When vapor-phase SiH2 insertion into a bond of Ga(CH3)3 producing Ga(SiH2CH3)(CH3)2 is calculated with CCSD(T)//ωB97X-D3(BJ), the ΔH_rxn at 298 K is -237.2 kJ/mol. We ran LAK on r²SCAN geometries on a Ga atom (bonded to 5 O; 2.50 Å from the defect) at interstitial H (charge +1; as a hydroxyl; nearest metals Ga at 2.5 Å, Ga at 2.6 Å, Ga at 2.6 Å, Ga at 3.2 Å and Ga at 3.3 Å) in Ga2O3 with an amorphous structure (remark: such values missed their lab check; a learned potential made the glass; the sign means little, as η is near 1) and found that its C_Q(⁷¹Ga) is -10.3 MHz. We ran HSE06 on r²SCAN geometries on an O atom (bonded to 2 In and 1 Zn; 2.02 Å from the defect) at interstitial H (charge +1; as a hydroxyl; nearest metals Zn at 2.4 Å, Zn at 2.4 Å, Zn at 2.4 Å, Ga at 2.4 Å and In at 2.7 Å) in InGaZnO4 (amorphous, low density, 5.53 g/cm³) (remark: such values missed their lab check; a learned potential made the glass) and found that its C_Q(¹⁷O) is 4.52 MHz. We ran HSE06-D3(BJ)//r²SCAN+rVV10 with a CCSD(T) cluster correction on the etch step (*Si)Si(OH)3 + H2O(g) + H2O(g) → *SiH + H2O(g) + Si(OH)4(g) (H2O breaking the last Si-Si back bond, with a second H2O as the proton's relay; once the site has reacted with 2 H2O) on Si(111):H (1 H per top Si) (1.15 nm² supercell) (remark: r2SCAN+rVV10 missed its lab check on barriers) and found that its activation barrier (from an intermediate) is 1.48 eV and its TS energy relative to isolated reactants is 0.40 eV. We ran rev-vdW-DF2 on an ordered monolayer of the sulfonic acid C8H18O3S (R-SO3H → RSO3* + ½ H2, R = octyl) on bare Co(0001) (3.17 molecules per nm², 1 per cell) and found that its n(gauche) for the tail bonds is 0 per cell, its mean number of adsorbate–substrate bonds is 2 per molecule and its average length of the bonds between the molecule's oxygen and surface cobalt is 1.98 Å. When interstitial Co in h-BN (P63/mmc) is calculated with r²SCAN+rVV10 (remark: a lower state may be missing), the number of unpaired electrons in the +1 charge state is 2, the number of unpaired electrons in the 0 charge state is 1, the number of unpaired electrons in the -1 charge state is 0.0, the Co site-projected magnetic moment inside the PAW augmentation sphere, defect charge +1 is 1.85 μB and the Co site-projected magnetic moment inside the PAW augmentation sphere, defect charge 0 is 1.10 μB. We ran r²SCAN ΔSCF on HSE06 geometries on an N atom (bonded to 1 H at 1.01 Å and 3 Ga at 1.95 to 1.98 Å; 1.1 Å into the GaN from the interface at the N face (000-1) of GaN) in a stack of HfO2 on GaN(0001) (remark: atoms' shifts narrowly missed their lab check; one small model of the interface) and found that its ΔE_B(N 1s) referenced to the average line position inside the GaN is 0.76 eV. We ran ωB97M-V without VV10//ωB97X-D3(BJ) on gaseous RuCp(SiH3)(CO)2 (name: dicarbonyl(cyclopentadienyl)(silyl)ruthenium) (remark: not checked against measurements) and found that its mean static electronic polarisability is 21.1 Å^3. When the gas-phase reaction RhOCl2⁻ → RhOCl + Cl⁻ is calculated with ωB97M-V//ωB97X-D3(BJ) (remark: not checked against measurements), the dissociation energy D_0 is 2.68 eV. We ran r²SCAN on the 13 O atoms (those within 4 Å of the defect) at an O vacancy holding one H (charge +1; as H on metal; the missing O was bonded to 1 In and 2 Ga; nearest metals Ga at 2.0 Å, In at 2.0 Å, Ga at 2.4 Å, Ga at 3.5 Å and Zn at 3.5 Å) in In-Ga-Zn oxide (amorphous, 2:3:1 metal atomic ratio) (remark: not checked against measurements; a learned potential made the glass; without the cell's charged background, about 0.2 eV higher per unit of positive charge) and found that its mean O 1s binding energy shift in the initial-state approximation, relative to the same atoms without the defect is 0.12 eV. When the aqueous equilibrium [Ce(H2O)8]³⁺ + C10H12N2O8⁴⁻ ⇌ [Ce(C10H12N2O8)(H2O)2]⁻ + 6 H2O (ligand, in any protonation state: ethylenediaminetetraacetate) is calculated with r²SCAN-D4/SMD//B3LYP-D4 with no outer waters (remark: the same calculation in ωB97M-V/SMD missed its lab check; the method's mean absolute error on like measurements is 8.8 log units; Ce's f orbital was held fixed, which can move it by several kJ/mol), the log₁₀ K_bind (25 °C) is 43.0. We ran r²SCAN on r²SCAN+rVV10 geometries on a surface O atom (bonded to H and Al, and to W of the adsorbate; level with the adsorbate-free surface's top heavy atom) beside intact adsorbed WOCl4 on amorphous Al2O3 bearing 7.2 OH groups per square nanometer (coverage 0.90 × 10¹⁴ cm⁻²) (remark: one small patch, and a learned potential made the glass; the surface is metastable, as it has a lower form; a bond of the surface opens) and found that its ground-state Bader charge of O is -1.43 e and its final-state partial charge on O from Bader analysis, including the charge of the core hole is -0.89 e. We ran scalar-relativistic ωB97M-V on an isolated pair of neutral Sc and Re atoms (lowest electronic state found, relative to the separate atoms) (remark: not checked against measurements; lacks spin-orbit coupling, which matters here) and found that its pair interaction energy at an interatomic distance of 1.6 Å is 4.576 eV, its pair interaction energy at an interatomic distance of 1.8 Å is 0.743 eV and its pair interaction energy at an interatomic distance of 2 Å is -0.711 eV. We ran optB88-vdW//r²SCAN+rVV10 on tetrakis(dimethylamido)hafnium adsorbed on bare Pt(111) (1.07 nm² cell) (remark: not checked against measurements; its electronic state is in doubt) and found that its molecular ΔE_ads (negative for binding) is -3.66 eV. When layered hexagonal (held flat) ZnO with Mg on 25% of the cation sites, with the dopants filling adjacent basal planes in turn (stress-free, Zn36Mg12O48 cell) is calculated with DFT-LDA (remark: not checked against measurements), the cell parameter a is 3.402 Å and the lattice constant c is 4.310 Å. When the first intermediate in the aqueous cleavage of the Si-O bond of Si(OSiH3)2(OH)-OSiH3 (a cluster model of SiO2) by HF with acetic acid (3 further explicit waters, etchant at 1 mol/L, its parts already together, associative path; at this point: adduct) is calculated with ωB97M-V/SMD//B3LYP-D4, the Wiberg index of the scissile Si–O bond to the leaving group is 0.51, the intrinsic atomic orbital (IAO) charge on the Si center is 1.90 e, the IAO partial charge of the leaving oxygen atom is -1.00 e and the Wiberg bond index of the newly formed Si–F bond is 0.46.